Cs$_2$AgSbCl$_6$ double perovskite (Fm$\bar{3}$m), biaxially strained by +3.6% in the (111) plane, cell otherwise fixed
functional: WC
orientationally averaged effective hole mass (harmonic average): 0.399 mₑ
E$_{strained}$ − E$_{unstrained}$: 16.70 meV per atom
⟨σ$_∥$⟩ (tension positive): 2.293 GPa